Calculated properties

When an O atom (in a molecule with no bond to the surface; bonded to S) of intact adsorbed MeSO3H on hydroxylated α-cristobalite SiO2(101) (single silanols, 4.9 OH/nm²) (coverage 0.61 per nm²) is calculated with HSE06 ΔSCF on r2SCAN+rVV10 geometries (remark: not checked against measurements), the O 1s binding energy shift relative to O bonded to S in gas-phase methanesulfonic acid is -0.59 eV.